DFT results

Within r²SCAN+rVV10, a surface Ti atom (bonded to 6 Si, and to O of the adsorbate; 0.1 Å below the adsorbate-free surface's top heavy atom) beside reacted Mo(CO)6 (split into C6MoO5 (on Si and Ti) and O (on Si and Ti)) on bare C54-TiSi2(001) (coverage 0.64 per nm²) (remark: the thin slab distorts; the surface is metastable, as it has a lower form; other products may be lower) is found to have a length of the shortest titanium–silicon bond of 2.52 Å, a longest Ti–Si bond length of 2.97 Å and a d(Ti–O_ads) of 2.17 Å.